Computed values

| compound | symmetry | system | theory | remark | result |
|---|---|---|---|---|---|
| ZnCdCa2Se2S2 | C2, monoclinic | - | r2SCAN | - | hole mass (harmonic mean over directions) 2.507 m_e |
| Ba4In3Ga3Si2 | Imm2 | - | HSE06 | doubtful: the cell and its end members may not have kept one structure | energy of mixing from Ba2Ga3Si and Ba2In3Si in the P-6m2 structure 0.337 meV/atom |
| ordered TaSb1.5As0.5 | P1, triclinic | - | PET-MAD-S 1.6 (machine-learned potential) | - | energy of mixing from TaAs2 and TaSb2 in the C2/m structure 3.459 meV/atom |
| Na2Mg2PSb | P4mm | - | HSE06 | - | calculated smallest direct gap 1.497 eV |
| Ba2Sr2Ag4SbAs3 | Cm | - | r2SCAN | - | energy of mixing from BaSrAg2Sb2 and BaSrAg2As2 in the P-3m1 structure 9.085 meV/atom |
| Hf2CaBaO6 | Imm2, orthorhombic | cell parameters taken from SrCaHf2O6 | PBEsol | - | lowest optical phonon at the zone centre (negative if imaginary) -69.68 cm⁻¹; mean electronic relative permittivity 4.649; long-wavelength refractive index (mean over directions) 2.156 |
| Nb3TaCN3 | P3m1, trigonal | - | HSE06 | - | density of states within about 0.2 eV of the Fermi level 0.236 states/eV per atom |
| ordered Mg0.5Zn0.5Zr | P4mm, tetragonal | - | r2SCAN+SOC | - | density of states within about 0.2 eV of the Fermi level 0.711 states/eV per atom; mean Fermi velocity 3.538 10⁵ m/s |